Computed values

DFT (r2SCAN) gives Ca3MgC6 (Pm) (remark: doubtful: the cell and its end members may not have kept one structure) an energy of mixing from Mg2C3 and Ca2C3 in the Pnnm structure of 16.79 meV/atom. DFT (PBEsol) gives CaMgC3 (#31) (remark: doubtful: the cell and its end members may not have kept one structure) an energy of mixing from Mg2C3 and Ca2C3 in the Pnnm structure of 18.46 meV/atom.